According to r2SCAN ΔSCF on r2SCAN+rVV10 geometries, a surface N atom (bonded to 2 Si, and to C of the adsorbate; 0.3 Å below the adsorbate-free surface's top heavy atom) beside reacted hexafluorobutadiene (split into C2F3 (on N and Si), C2F2 (on N and Si) and F (on Si)) on bare β-Si3N4(0001) (coverage 0.67 per nm²) (remark: its lab check passed, but had no case like this; the surface is metastable, as it has a lower form; other products may be lower) has a core-level N 1s binding energy (from the vacuum level of the adsorbate-free surface, calibrated to one measured line) of 404.05 eV, a core-level N 1s binding-energy shift (relative to the substrate's own line) of 1.41 eV, an initial-state part of the N 1s shift (relative to the substrate's own line) of 1.05 eV and a final-state (screening) part of the N 1s shift (relative to the substrate's own line) of 0.36 eV.
According to r2SCAN ΔSCF on HSE06 geometries, an added N atom (bonded to 1 O at 1.46 Å, 1 In at 2.08 Å and 2 Hf at 2.16 to 2.52 Å; 0.4 Å into the amorphous In2O3 from the interface) at an O vacancy with 2 N in place of 2 O beside it (charge +2; 0.6 Å into the amorphous In2O3 from the interface) in a stack of a-HfO2 on a-In2O3 (remark: atoms' shifts narrowly missed their lab check; one small model of the interface; includes a wider rearrangement of the stack) has a core-level N 1s binding energy (from the valence band maximum of amorphous In2O3, calibrated to one measured line) of 396.34 eV.
According to r2SCAN ΔSCF on r2SCAN+rVV10 geometries, a surface N atom (bonded to 3 Ga; accepting an H bond from N; 1.6 Å below the adsorbate-free surface's top heavy atom) beside reacted Hf(NMe2)4 (turned into C8H25HfN4 (with H from the slab, on F)) on GaN(10-10), with one F on each top Ga and one H on each top N (coverage 1.01 per nm²) (remark: its lab check passed, but had no case like this; other products may be lower) has a core-level N 1s binding energy (from the vacuum level of the adsorbate-free surface, calibrated to one measured line) of 402.75 eV, a core-level N 1s binding-energy shift (relative to the substrate's own line) of -0.96 eV, an initial-state part of the N 1s shift (relative to the substrate's own line) of -1.13 eV and a final-state (screening) part of the N 1s shift (relative to the substrate's own line) of 0.17 eV.
At the r2SCAN ΔSCF on r2SCAN+rVV10 geometries level, an N atom (in C6H18N3Sn; bonded to 2 C and Sn, and to Cu of the surface) of reacted Sn(NMe2)4 (split into C6H18N3Sn (on Cu) and C2H6N (on Cu)) on adsorbate-free Cu(100) (coverage 0.99 per nm²) (remark: its lab check passed, but had no case like this; other products may be lower) shows a core-level N 1s binding energy (from the Fermi level, calibrated to one measured line) of 398.02 eV.
At the PBEsol ΔSCF on r2SCAN+rVV10 geometries level, an N atom (in C4H13N2Si; bonded to 2 C and Si; one of 2 alike) of the adsorbed product of the step O-H* + SiH(NMe2)3 → O-SiH(NMe2)2* + HNMe2 on hydroxylated (0001) surface of wurtzite ZnO with 5.6 bridging OH groups per nm² (coverage 0.92 per nm²) (remark: its lab check passed, but had no case like this; the slab has an unscreened polarization field; the slab's own field lowers the top's lines by roughly 0.2 eV against the substrate's; the product may have lower forms) shows a core-level N 1s binding energy (from the vacuum level of the adsorbate-free surface, calibrated to one measured line) of 402.35 eV.
At the r2SCAN ΔSCF on r2SCAN+rVV10 geometries level, an N atom (bonded to N and C) of intact adsorbed benzotriazole on hydroxylated m-ZrO2(-111) slab with 4.5 bridge-bonded OH per nm² of surface (coverage 0.75 per nm²) (remark: its lab check passed, but had no case like this; at best metastable, as a reacted form is lower; a bond of the surface opens) shows a core-level N 1s binding energy (from the vacuum level of the adsorbate-free surface, calibrated to one measured line) of 404.42 eV.
At the HSE06 ΔSCF on r2SCAN+rVV10 geometries level, an N atom (bonded to 2 C and Ga, and to Ga of the surface) of intact adsorbed Ga(NMe2)3 on a-InGaZnO4 functionalized with OH at 6.9 groups/nm² (coverage 0.86 per nm²) (remark: its lab check passed, but had no case like this; one small patch, and a learned potential made the glass; the surface is metastable, as it has a lower form; a bond of the surface opens) shows a core-level N 1s binding energy (from the vacuum level of the adsorbate-free surface, calibrated to one measured line) of 404.21 eV.
At the r2SCAN ΔSCF on r2SCAN+rVV10 geometries level, a surface N atom (bonded to H and 3 Ti, and to Hf of the adsorbate; donating an H bond to Cl; 0.1 Å above the adsorbate-free surface's top heavy atom; one of 2 alike) beside intact adsorbed HfCl4 on TiN(111) with NH adsorbed at 100% of the lattice positions that the next N atoms would occupy (coverage 1.08 per nm²) (remark: its lab check passed, but had no case like this; an idealized termination) shows a core-level N 1s binding energy (from the Fermi level, calibrated to one measured line) of 396.93 eV, a core-level N 1s binding-energy shift (relative to the substrate's own line) of -0.29 eV, an initial-state part of the N 1s shift (relative to the substrate's own line) of -0.83 eV and a final-state (screening) part of the N 1s shift (relative to the substrate's own line) of 0.54 eV.
At the r2SCAN ΔSCF on r2SCAN+rVV10 geometries level, an N atom (in C8H26HfN4; bonded to H, 2 C and Hf; donating an H bond to O; one of 2 alike) of reacted Hf(NMe2)4 (turned into C8H26HfN4 (with H2 from the slab, on O)) on AlN(0001) with 75% OH and 25% H2O on the top-layer Al sites (coverage 1.00 per nm²) (remark: its lab check passed, but had no case like this; the slab has an unscreened polarization field; the surface is metastable, as it has a lower form; the slab's own field lowers the top's lines by roughly 0.55 eV against the substrate's; other products may be lower) shows a core-level N 1s binding energy (from the vacuum level of the adsorbate-free surface, calibrated to one measured line) of 405.17 eV, a core-level N 1s binding-energy shift (relative to the substrate's own line) of 3.39 eV and an initial-state part of the N 1s shift (relative to the substrate's own line) of 2.54 eV.
According to r2SCAN ΔSCF on r2SCAN+rVV10 geometries, an N atom (in C8H25HfN4; bonded to 2 C and Hf, and to Ge of the surface) of reacted Hf(NMe2)4 (turned into C8H26HfN4O (with H2O from the slab, on Ge and O)) on Ge(100)-(2×1) slab with one OH at the same end of every dimer in a row and one H at the opposite end (coverage 0.78 per nm²) (remark: its lab check passed, but had no case like this; other products may be lower) has a core-level N 1s binding energy (from the vacuum level of the adsorbate-free surface, calibrated to one measured line) of 403.28 eV.
At the PBEsol ΔSCF on r2SCAN+rVV10 geometries level, an N atom (in C8H26N4Zr; bonded to H, 2 C and Zr; donating an H bond to O; one of 2 alike) of reacted Zr(NMe2)4 (turned into C8H26N4Zr (with H2 from the slab, on O)) on hydroxyl-covered anatase TiO2(001) with a terminal OH density of 4.7 × 10¹⁴ cm⁻² (coverage 0.78 per nm²) (remark: its lab check passed, but had no case like this; the real surface's full reconstruction is left out; other products may be lower) shows a core-level N 1s binding energy (from the vacuum level of the adsorbate-free surface, calibrated to one measured line) of 405.01 eV.
At the r2SCAN ΔSCF on r2SCAN+rVV10 geometries level, an N atom (bonded to 2 C and Hf, and to Hf of the surface; one of 2 alike) of intact adsorbed HfCp(NMe2)3 on amorphous HfO2 with a surface fluorine density of 6.7 nm⁻² (coverage 0.84 per nm²) (remark: its lab check passed, but had no case like this; one small patch, and a learned potential made the glass; the surface is metastable, as it has a lower form) shows a core-level N 1s binding energy (from the vacuum level of the adsorbate-free surface, calibrated to one measured line) of 403.90 eV.
According to HSE06 ΔSCF on r2SCAN+rVV10 geometries, an N atom (bonded to 2 C and Zr; accepting an H bond from O) of intact adsorbed ZrCp(NMe2)3 on a-Al2O3 functionalized with OH at 7.2 groups/nm² (coverage 0.45 per nm²) (remark: its lab check passed, but had no case like this; one small patch, and a learned potential made the glass; the surface is metastable, as it has a lower form; at best metastable, as a reacted form is lower; a bond of the surface opens) has a core-level N 1s binding energy (from the vacuum level of the adsorbate-free surface, calibrated to one measured line) of 403.08 eV.
At the PBEsol ΔSCF on r2SCAN+rVV10 geometries level, an N atom (in C7H12HfNO; bonded to 2 C and Hf, and to La of the surface) of the adsorbed product of the step O-Hf(C5H5)(NMe2)2* + H2O → O-Hf(C5H5)(NMe2)(OH)* + HNMe2 (earlier: HfCp(NMe2)3 binds at O-H and loses NMe2 as HNMe2) on hydroxylated (0001) slab of hexagonal La2O3 (OH coverage: 10.0 nm⁻²) (coverage 0.83 per nm²) (remark: its lab check passed, but had no case like this; one of several forms of this termination; the surface is metastable, as it has a lower form; the product may have lower forms; a little less sure, as it converged slowly) shows a core-level N 1s binding energy (from the vacuum level of the adsorbate-free surface, calibrated to one measured line) of 401.41 eV.
According to PBEsol ΔSCF on r2SCAN+rVV10 geometries, an N atom (in C5H8N2; bonded to 3 C; one of 2 alike) of reacted 1,3-dimethylimidazol-2-ylidene (turned into C5H8N2O (with O from the slab, with no bond to the surface)) on bare Cu2O(111) (coverage 0.81 per nm²) (remark: its lab check passed, but had no case like this; another termination may be more stable; the surface is metastable, as it has a lower form; includes a rearrangement of the slab; other products may be lower; less sure, as electrons probably drifted into a level that the hole pulls down) has a core-level N 1s binding energy (from the vacuum level of the adsorbate-free surface, calibrated to one measured line) of 406.37 eV.
According to r2SCAN ΔSCF on r2SCAN+rVV10 geometries, an N atom (bonded to 2 C and Sn; one of 2 alike) of intact adsorbed Sn(NMe2)4 on bare (010) surface of NiSi (space group Pnma, b < a and b < c) (coverage 0.44 per nm²) (remark: its lab check passed, but had no case like this; the thin slab distorts; the surface is metastable, as it has a lower form; at best metastable, as a reacted form is lower) has a core-level N 1s binding energy (from the Fermi level, calibrated to one measured line) of 397.14 eV.
According to HSE06 ΔSCF on r2SCAN+rVV10 geometries, an N atom (in C9H17N2O3Zr; bonded to 2 C and Zr; one of 2 alike) of the adsorbed product of the step O-Zr(C5H5)(NMe2)2* + O3 → O-Zr(NMe2)2(C5H5O3)* (earlier: ZrCp(NMe2)3 binds at O-H and loses NMe2 as HNMe2) on α-cristobalite SiO2(101) with 4.9 Q³ silanols/nm² (coverage 0.61 per nm²) (remark: its lab check passed, but had no case like this; the product may have lower forms) has a core-level N 1s binding energy (from the vacuum level of the adsorbate-free surface, calibrated to one measured line) of 403.28 eV.
According to RPBE ΔSCF on r2SCAN+rVV10 geometries, an N atom (in C12H31MoN4, which has no bond to the surface; bonded to H, 2 C and Mo) of reacted Mo(NtBu)2(NMe2)2 (turned into C12H31MoN4 (with H from the slab, with no bond to the surface)) on Ru(0001) with 1 ML of H in fcc sites (coverage 0.63 per nm²) (remark: its lab check passed, but had no case like this; other products may be lower; a charge-transfer final state, so the main line may lie higher) has a core-level N 1s binding energy (from the Fermi level, calibrated to one measured line) of 400.75 eV.
According to r2SCAN ΔSCF on r2SCAN+rVV10 geometries, an N atom (bonded to 2 C and Hf; one of 2 alike) of intact adsorbed Hf(NMe2)4 on adsorbate-free Pd(111) (coverage 0.95 per nm²) (remark: its lab check passed, but had no case like this) has a core-level N 1s binding energy (from the Fermi level, calibrated to one measured line) of 397.50 eV.